{"compound": "pre-reaction complex of the gas-phase ligand exchange Rh(CH3)F5 + Al(CH3)3 → Rh(CH3)2F4 + Al(CH3)2F", "system": "2S + 1 = 4", "method": "PBE0-D3(BJ)//ωB97X-D3(BJ)", "remark": "not checked against measurements; a species has a lower, rearranged form; a species is a high-lying quartet, not what would really form", "enthalpy relative to the separated reactants at 298 K [kJ/mol]": -376.1}
{"compound": "the reactant complex of the gas-phase ligand exchange TiH3Cl + SiH4 → TiH4 + SiH3Cl", "system": "singlet", "method": "PW6B95-D3(BJ)//ωB97X-D3(BJ)", "remark": "not checked against measurements", "enthalpy relative to the separated reactants at 298 K [kJ/mol]": -38.6}
{"compound": "product complex of the gas-phase oxygen transfer Rh(acac)(cod) + N2O → RhO(acac)(cod) + N2", "system": "singlet; acac: acetylacetonate, cod: 1,5-cyclooctadiene", "method": "PBE0-D3(BJ)//ωB97X-D3(BJ)", "remark": "not checked against measurements; spin-contaminated", "enthalpy relative to the separated reactants at 298 K [kJ/mol]": 69.5}
{"compound": "entrance-channel complex of the gas-phase Ga(CH3)2F + HF → Ga(CH3)F2 + CH4 protolysis", "system": "spin singlet", "method": "r2SCAN-D4//ωB97X-D3(BJ)", "remark": "not checked against measurements", "enthalpy relative to the separated reactants at 298 K [kJ/mol]": -55.7}
{"compound": "encounter complex V(N(CH3)2)4·H preceding the gas-phase abstraction that forms V(CH3NCH2)(N(CH3)2)3 + H2", "system": "triplet electronic state", "method": "PBE0-D3(BJ)//ωB97X-D3(BJ)", "remark": "not checked against measurements", "enthalpy relative to the separated reactants at 298 K [kJ/mol]": -1.9}
{"compound": "the reactant complex of the gas-phase abstraction SiH3N(CH3)2 + Br → SiH2N(CH3)2 + HBr", "system": "doublet", "method": "r2SCAN-D4//ωB97X-D3(BJ)", "remark": "not checked against measurements", "enthalpy relative to the separated reactants at 298 K [kJ/mol]": -79.7}
{"compound": "the product complex of the gas-phase ligand exchange SnCl2 + GeH4 → SnHCl + GeH3Cl", "system": "singlet", "method": "ωB97M-V//ωB97X-D3(BJ)", "remark": "not checked against measurements", "enthalpy relative to the separated reactants at 298 K [kJ/mol]": 40.0}
{"compound": "the reactant complex of the gas-phase ligand exchange TaCp(CO)4 + AlH3 → TaH(CO)4 + AlH2Cp", "system": "singlet", "method": "ωB97M-V//ωB97X-D3(BJ)", "remark": "not checked against measurements", "enthalpy relative to the separated reactants at 298 K [kJ/mol]": -40.7}